Computed values

trigonal Tm2H2BrCl3 (No. 156) was studied in r2SCAN+rVV10, where its electron mass (in the ab plane) equals 0.68 m_e and its electron mass (along c) equals 7.1 m_e.